Calculations on F_O–F_O in monoclinic zirconium(IV) oxide (charge state +1, total spin 1/2, O sites with CN = 3 (avg. O–Zr 2.09 Å) and CN = 3 (avg. 2.09 Å), point group ≈ C1) with PBEsol on HSE06 geometries yield a net spin on all the F atoms of 0.05 electrons, a net spin on all the O atoms of 0.27 electrons and a net spin on all the Zr atoms of 0.68 electrons.